Computed values

- Rb2NaP (P63/mmc), (10-10) surface, 4.6 Å film: BLYP surface energy γ 0.17 J/m²
- Nb5V (C2/m), (110) surface, 9.2 Å film: PET-OMAD-S (machine-learned potential) surface energy γ 2.41 J/m²
- rhombohedral Nb6Ru7 intermetallic (R-3m), (10-11) surface plane, 4.4 Å thick film: SevenNet-l3i5 (machine-learned potential) surface energy γ 2.15 J/m²
- tetragonal thorium ruthenium silicide ThRuSi3 (I4mm), (100) surface plane, 6.3 Å thick film: DFT-r2SCAN surface energy γ 1.52 J/m²